DFT results

crystal & symmetry & system & functional & remark & result \\
\hline
wurtzite AlN & - & Li dopant on an Al site (Li$_{\mathrm{Al}}$), charge +1, spin 3/2, about C3v symmetry, nucleus: Al with 4 N at 1.87 to 1.92 Å, 1.92 Å from the atom with the most spin, mean of 3 alike & PBEsol on HSE06 geometries & the isotropic part lacks core polarization & ²⁷Al Fermi contact coupling A$_{iso}$ -6.35 MHz; ²⁷Al anisotropic hyperfine constant b (A∥ = a + 2b) 0.50 MHz \\
hydroxylated α-cristobalite SiO$_{2}$(101) (single silanols, 4.9 OH/nm²) & - & reaction O-Ge(OEt)3* + Te(SiMe3)2 → O-Ge(OEt)2(Te(SiMe3))* + SiMe3(OEt) (ligand swap with a co-reactant; following O-H* + Ge(OEt)4 → O-Ge(OEt)3* + EtOH; the grafted Ge is bonded to one O of the surface), calculated in a cell of 1.63 square nanometers & r²SCAN+rVV10 & not checked against measurements & E(TS) − E(adsorbed reactants) 1.34 eV; TS energy relative to isolated reactants 0.66 eV; reverse barrier from the adsorbed products 2.06 eV; overall barrier for reaction and desorption, taken as the largest uphill energy difference from any earlier to any later state 1.34 eV \\
aqueous [Ru(C$_{10}$H$_{12}$N$_{2}$O$_{8}$)(H$_{2}$O)]⁻/[Ru(C$_{10}$H$_{12}$N$_{2}$O$_{8}$)(H$_{2}$O)]²⁻ couple & - & ligand, in any protonation state: ethylenediaminetetraacetate & PBE0-D3(BJ)/SMD//B3LYP-D4 with 12 explicit outer waters & the method's mean absolute error on like measurements is 0.19 V; a structure keeps a stray imaginary mode & standard redox potential (vs. SHE) -0.05 V \\
wurtzite GaN & P6$_{3}$mc, hexagonal & Al-F pair (Al$_{\mathrm{Ga}}$–F$_{\mathrm{N}}$), charge +1, spin 1/2, about Cs symmetry, nucleus: F with 1 Al at 1.81 Å, part of the defect, 2.66 Å from the atom with the most spin & r²SCAN on HSE06 geometries & this charge is never the stable one & Voronoi spin population of the atom 0.127 electrons \\
amorphous ternary oxide containing indium and gallium in a mole ratio of 2 to 1 & - & O atom (bonded to 3 In and 1 Ga; 3.63 Å from the defect) at an O vacancy with one H 2.8 Å away (charge -1; as H on metal; the missing O was bonded to 2 In and 2 Ga; the metals nearest to the vacant site are In at 1.8 Å, Ga at 1.9 Å, In at 2.2 Å, Ga at 2.5 Å and Ga at 3.6 Å) & r2SCAN & not checked against measurements; a learned potential made the glass; metals trap two of the electrons, and in HSE06 such forms are almost never as stable as charge +1; includes a lasting rearrangement of the glass; without the cell's charged background, about 0.2 eV higher per unit of positive charge; with the core hole its sign may differ & O 1s BE shift (initial state only) vs. mean O BE of the defect-free film 0.22 eV; O 1s BE shift (initial state only, same atom, defective minus pristine) 0.14 eV \\
the reactant complex of the gas-phase ligand exchange SiH2(CH3)2 + BH3 → SiH3CH3 + BH2CH3 & - & singlet & r²SCAN-D4//ωB97X-D3(BJ) & not checked against measurements & enthalpy minus the summed enthalpies of the isolated reactants, all at 298 K -75.9 kJ/mol \\
Si$_{2}$CN$_{4}$ & Aea2, orthorhombic & Fe dopant on a C site (Fe$_{\mathrm{C}}$) & DD-RSH-CAM & the carriers may be the host's own; a charge may not be stable; this method missed its lab check & most positive thermodynamically stable charge state 2 e; lowest stable charge state -4 e \\
ZrSiO$_{4}$ & I4$_{1}$/amd, tetragonal & P dopant on a Si site (P$_{\mathrm{Si}}$), charge -2, spin 1/2, about C1 symmetry, nucleus: O with 1 Si at 1.66 Å and 2 Zr at 2.08 to 2.31 Å, 2.87 Å from the atom with the most spin & DD-PBE0 on HSE06 geometries & this charge is never the stable one & a$_{iso}$(¹⁷O) -14.8 MHz; electron–nuclear dipolar coupling constant T for ¹⁷O (A∥ = A$_{iso}$ + 2T) -1.90 MHz; Voronoi spin population of the atom 0.016 electrons \\
amorphous In-Ga oxide (In:Ga = 1:1) & - & O atom (bonded to 2 In and 1 Ga; 2.71 Å from the defect) at an O vacancy with one H 3.4 Å away (charge -1; as H on metal; the missing O was bonded to 3 In and 1 Ga; the metals nearest to the vacant site are In at 1.5 Å, In at 2.0 Å, Ga at 2.2 Å, In at 3.3 Å and Ga at 3.6 Å) & r2SCAN & not checked against measurements; a learned potential made the glass; metals trap two of the electrons, and in HSE06 such forms are almost never as stable as charge +1; without the cell's charged background, about 0.2 eV higher per unit of positive charge; with the core hole its sign may differ & O 1s BE shift (initial state only) vs. mean O BE of the defect-free film -0.15 eV; O 1s BE shift (initial state only, same atom, defective minus pristine) -0.29 eV \\
C & Fd-3m, cubic & F interstitial (F$_{\mathrm{i}}$), charge state -1, free-carrier scattering neglected, defect concentration 1 × 10²⁰ cm⁻³ & r²SCAN + T-matrix and Boltzmann transport & this method missed its lab check on dopants that give free carriers; may not be converged in the phonon mesh; rough, as an atom is too loosely held to be harmonic & 200 K lattice thermal conductivity 1500 W m-1 K-1; 400 K lattice thermal conductivity 666 W m-1 K-1; 600 K lattice thermal conductivity 501 W m-1 K-1 \\
AlH(CH$_{3}$)$_{2}$ on the Al-terminated (110) surface of γ-TiAl bearing 7.3 I atoms per nm² & - & 1.37 nm² of surface per periodic cell & optB88-vdW//rev-vdW-DF2 & the same calculation in rev-vdW-DF2 missed its lab check on clean surfaces; the surface itself rearranges; the layer rearranges into a lower form than its reference; an adsorbed state may be short-lived; the layer has a lower arrangement that the search missed; the search may have missed a lower arrangement of the layer; may include a further rebuilding of the surface & energy of adsorption (negative = exothermic) -1.14 eV \\
SiH$_{3}$CH$_{3}$* → SiH$_{2}$CH$_{3}$* + H* on Si-terminated C54-TiSi$_{2}$(111) with preadsorbed N(CH$_{3}$)$_{2}$ at 3.7 nm⁻² & - & 1.36 nm² of surface per periodic cell & rev-vdW-DF2 & this method missed its lab check on clean surfaces' barriers; the barrier may be too high, as the path starts above the reactants' lowest state; the layer rearranges into a higher form than its reference, and a lower one may exist & activation energy from the adsorbed reactant 0.73 eV; activation barrier for the back reaction starting from separately adsorbed products 0.90 eV; TS energy vs. gas-phase reactant 0.43 eV \\